Computed values

Q: What does r2SCAN+rVV10 give for Ca4NF5 (P2/m)?
A: The net magnetic moment μ is 0.0 μ_B/atom.

Task: estimate the r2SCAN+U result for Zn2Mo3O8 (P6_3mc).
Answer: net magnetic moment μ 0.0 μ_B/atom

Task: estimate the DFT (PBEsol) result for Ba3La8AuF32 (Cm) (remark: the magnetic order is undecided).
Answer: net magnetic moment μ 0.0 μ_B/atom

Q: What does DFT (r2SCAN) give for ScFeSi (Pnma)?
A: The net magnetic moment μ is 0.0 μ_B/atom.

Task: estimate the DFT (r2SCAN) result for Ta3Te4S2 (C2/m).
Answer: net magnetic moment μ 0.0 μ_B/atom

Task: estimate the DFT (r2SCAN) result for RbHf5Te8 (C2/m).
Answer: net magnetic moment μ 0.0 μ_B/atom

Task: estimate the r2SCAN+U result for Cd2CoTeO6 (P21/c).
Answer: net magnetic moment μ 0.0 μ_B/atom

Task: estimate the DFT (r2SCAN) result for Hf4Os7Ge6 (Im-3m).
Answer: net magnetic moment μ 0.0 μ_B/atom

Q: What does hybrid DFT (HSE06) give for Zn3Al2Se6 (C2)?
A: The net magnetic moment μ is 0.0 μ_B/atom.

Q: What does r2SCAN+rVV10 give for Cs2Sn2ICl5 (Amm2)?
A: The net magnetic moment μ is 0.0 μ_B/atom.

Task: estimate the DFT (r2SCAN) result for anti-Ruddlesden–Popper Ca4As2O (I4/mmm).
Answer: net magnetic moment μ 0.0 μ_B/atom

Task: estimate the r2SCAN+rVV10 result for Hf2Cr2C3 (C2/m).
Answer: net magnetic moment μ 0.0 μ_B/atom

Q: What does r2SCAN0 give for Mg7PdSc16O32 (P-43m) (remark: the magnetic order is undecided)?
A: The net magnetic moment μ is 0.0 μ_B/atom.

Task: estimate the DFT (r2SCAN) result for Ni2HfGa (Fm-3m).
Answer: net magnetic moment μ 0.0 μ_B/atom

Q: What does DFT (r2SCAN) give for Ba2CdP2 (Cmc2_1)?
A: The net magnetic moment μ is 0.0 μ_B/atom.

Task: estimate the hybrid DFT (HSE06) result for TlZnF3 (Pm-3m).
Answer: net magnetic moment μ 0.0 μ_B/atom

Task: estimate the DFT (r2SCAN) result for YMgGe (P-62m).
Answer: net magnetic moment μ 0.3 μ_B/atom

Task: estimate the DFT (r2SCAN) result for Pt7Sn8TcS8 (P1).
Answer: net magnetic moment μ 0.0 μ_B/atom

Task: estimate the r2SCAN+rVV10 result for BaCuSb2 (P4/nmm).
Answer: net magnetic moment μ 0.0 μ_B/atom

Q: What does DFT (PBEsol) give for CoPd3Si8 (Pm-3m)?
A: The net magnetic moment μ is 0.0 μ_B/atom.

Task: estimate the r2SCANh result for Cu16Zn8Sn7GeS32 (Cm).
Answer: net magnetic moment μ 0.0 μ_B/atom

Q: What does r2SCAN+U give for Ni2AlO2(BO3) (Pbam)?
A: The net magnetic moment μ is 0.0 μ_B/atom.

Task: estimate the hybrid DFT (HSE06) result for Sc2GeP (Cmcm).
Answer: net magnetic moment μ 0.0 μ_B/atom

Task: estimate the DFT (r2SCAN) result for Y7FeAl24O48 (C2) (remark: the magnetic order is undecided).
Answer: net magnetic moment μ 0.1 μ_B/atom

Task: estimate the r2SCAN+rVV10 result for AgAlSnSe4 (I-4).
Answer: net magnetic moment μ 0.0 μ_B/atom

Task: estimate the DFT (PBEsol) result for Lu4SiS3 (I4/mmm).
Answer: net magnetic moment μ 0.0 μ_B/atom

Q: What does r2SCAN+rVV10 give for Y2Sc2O (P4/mmm)?
A: The net magnetic moment μ is 0.0 μ_B/atom.

Q: What does hybrid DFT (HSE06) give for Cs2GeTe3O12 (R-3m)?
A: The net magnetic moment μ is 0.0 μ_B/atom.

Q: What does r2SCAN+rVV10 give for Sr2OSe (P4/nmm)?
A: The net magnetic moment μ is 0.0 μ_B/atom.

Q: What does DFT (r2SCAN) give for Sm8IrPd7Sb16 (I-4m2) (remark: 4f moments left out)?
A: The net magnetic moment μ is 0.0 μ_B/atom.

Q: What does DFT (r2SCAN) give for LaIr5 (P6/mmm)?
A: The net magnetic moment μ is 0.0 μ_B/atom.

Q: What does DFT (r2SCAN) give for Ca2Pd6Sb (R-3m)?
A: The net magnetic moment μ is 0.0 μ_B/atom.